Simulation summary

| Formula | Space group | Theory | Formation energy per atom [eV atom⁻¹] |
|---|---|---|---|
| Fr2AgScBr2Cl4 | I4/mmm | TM | -1.85 |
| Ti3Rh | Pm-3m | RPA@r2SCAN | -0.24 |
| TaMo2 | Cmcm | HSE06 | -0.19 |
| ZrTiMoPd | F-43m | r²SCAN | -0.35 |